DFT results

DFT (r2SCAN) run on LiNa3S6U2 [C2/m, monoclinic] finished: mean Bader effective charge QB of Na = 0.87 e, mean Bader effective charge QB of Li = 0.92 e, mean Bader effective charge QB of U = 2.10 e, mean Bader effective charge QB of S = -1.29 e
r2SCAN+rVV10 run on C6H18Cl2N6Pt [P2_1/c, monoclinic] finished: mean Bader effective charge QB of Pt = 0.67 e, mean Bader effective charge QB of C = 0.81 e, mean Bader effective charge QB of N = -1.27 e, mean Bader effective charge QB of H = 0.18 e, mean Bader effective charge QB of Cl = -0.55 e
r2SCAN+rVV10 run on Sr3AlP3 [Cmce] finished: mean Bader effective charge QB of Sr = 1.43 e, mean Bader effective charge QB of Al = 2.08 e, mean Bader effective charge QB of P = -2.13 e
DFT (r2SCAN) run on Al2CuFeIr2Zr2 [P-4m2, tetragonal] finished: mean Bader effective charge QB of Zr = 1.61 e, mean Bader effective charge QB of Fe = -0.41 e, mean Bader effective charge QB of Ir = -2.73 e, mean Bader effective charge QB of Cu = -0.53 e, mean Bader effective charge QB of Al = 1.59 e
DFT (r2SCAN) run on ErNiC2 [Amm2] finished: mean Bader effective charge QB of Er = 1.81 e, mean Bader effective charge QB of Ni = 0.12 e, mean Bader effective charge QB of C = -0.96 e
DFT (r2SCAN) run on Mg3TiCo2 [Fd-3m] finished: mean Bader effective charge QB of Mg = 1.40 e, mean Bader effective charge QB of Ti = 0.92 e, mean Bader effective charge QB of Co = -2.56 e
DFT (r2SCAN) run on Sr2Mg3ZnSn4 [P-4m2] finished: mean Bader effective charge QB of Sr = 1.39 e, mean Bader effective charge QB of Mg = 1.45 e, mean Bader effective charge QB of Zn = -0.05 e, mean Bader effective charge QB of Sn = -1.77 e
DFT (r2SCAN) run on CoSe2Ti6 [P-62m, hexagonal] finished: mean Bader effective charge QB of Ti = 0.96 e, mean Bader effective charge QB of Co = -2.29 e, mean Bader effective charge QB of Se = -1.73 e
DFT (r2SCAN) run on BiB2O4F [P32] finished: mean Bader effective charge QB of Bi = 2.11 e, mean Bader effective charge QB of B = 2.45 e, mean Bader effective charge QB of O = -1.53 e, mean Bader effective charge QB of F = -0.87 e
DFT (r2SCAN) run on Ti2Pd9Al [P4/mmm] finished: mean Bader effective charge QB of Ti = 1.59 e, mean Bader effective charge QB of Pd = -0.54 e, mean Bader effective charge QB of Al = 1.65 e
DFT (r2SCAN) run on BaGaHSn [P3m1, trigonal] finished: mean Bader effective charge QB of Ba = 1.32 e, mean Bader effective charge QB of Ga = 0.03 e, mean Bader effective charge QB of Sn = -0.78 e, mean Bader effective charge QB of H = -0.57 e
DFT (r2SCAN) run on Ca2AuZnN [P21/m] finished: mean Bader effective charge QB of Ca = 1.40 e, mean Bader effective charge QB of Au = -1.27 e, mean Bader effective charge QB of Zn = 0.30 e, mean Bader effective charge QB of N = -1.84 e
DFT (r2SCAN) run on LiS3TlU [Cmcm, orthorhombic] finished: mean Bader effective charge QB of Li = 0.87 e, mean Bader effective charge QB of Tl = 0.66 e, mean Bader effective charge QB of U = 2.11 e, mean Bader effective charge QB of S = -1.22 e
DFT (r2SCAN) run on HfTiZn6 [P4/mmm, tetragonal] finished: mean Bader effective charge QB of Hf = 1.37 e, mean Bader effective charge QB of Ti = 1.24 e, mean Bader effective charge QB of Zn = -0.43 e
DFT (r2SCAN) run on Ca2Ni5Zn12 [R-3m, rhombohedral] finished: mean Bader effective charge QB of Ca = 1.37 e, mean Bader effective charge QB of Ni = -0.34 e, mean Bader effective charge QB of Zn = -0.09 e
DFT (r2SCAN) run on Rb2HAsO4·2H2O [P2_1/c, monoclinic] finished: mean Bader effective charge QB of Rb = 0.90 e, mean Bader effective charge QB of H = 0.63 e, mean Bader effective charge QB of As = 2.78 e, mean Bader effective charge QB of O = -1.29 e